First-principles data

When Ag2CdO4 (I41/amd) is calculated with HSE06 with spin-orbit coupling where it matters, at 300 K, the density-of-states mass of the electrons in HSE06 is 4.11 mₑ. When a (110) slab of tetragonal BeGa2Te4 (No. 82) is calculated with r²SCAN+rVV10 (remark: may be polar), the surface energy is 0.6 J/m2. We ran r2SCAN on Sb2SiO5 (Cmc21) and found that its electrons' distance to the next band at their edge is 0.36 eV, its holes' least distance to the next band, among the states near their edge is 0.13 eV, its hole mass in the lightest direction is 2.39 mₑ, its hole mass in the heaviest direction is 10.03 mₑ, its distance from the holes' edge to the other spin's is 0.00 eV and its holes' distance to the next band at their edge is 0.30 eV. We ran r2SCAN on orthorhombic CaMg14PbTe16 (No. 25) and found that its density is 3.88 g/cm³, its energy above competing phases is 48 meV/atom and its cohesive energy is 3.07 eV/atom. We ran an optimally tuned hybrid with spin-orbit coupling on rhombohedral Ge8O30Ta2Zn9 (No. 146) and found that its calculated band gap is 4.8 eV. When tetragonal AuHgRe2Ti3 (No. 107) is calculated with r2SCAN, the density is 13.34 g/cm³, the energy above competing phases is 24 meV/atom, the cohesive energy is 5.12 eV/atom and the states at Fermi level is 0.36 per eV per atom. We ran r²SCAN+rVV10 on tetragonal Ag2AlGaTe4 (No. 82) and found that its binding energy of a hydrogen-like donor is 14.4 meV, its orbital radius of a hydrogen-like donor is 46.9 Å and its static permittivity that screens a point charge is 10.7. When orthorhombic Be3N4W (No. 62) is calculated with r2SCAN, the volume is 9 Å³/atom. We ran r2SCAN on a (110) slab of monoclinic OsPt7Ru8Sc15V (No. 8) and found that its surface energy is 2.0 J/m2. Experiment gives MgAl2O4 (Fd-3m) a mean surface energy of 1.8 J/m² (spinel, surface enthalpy, derived indirectly, oxide melt solution calorimetry). When magnesium aluminate spinel (No. 227) is calculated with r2SCAN, the elongation of the equilibrium shape is 1, the flatness of the equilibrium shape is 1, the mean surface energy of the equilibrium shape is 1.71 J/m², the formation energy of a 5 nm particle is -3.123 eV per atom and the sphericity of the equilibrium shape is 0.92. We ran HSE06 on rhombohedral ordered YbTe0.8S0.2 (No. 166) and found that its calculated band gap is 0.8 eV. When tetragonal BaCaCl2H4Sr (No. 107) is calculated with r2SCAN, the volume is 19 Å³/atom.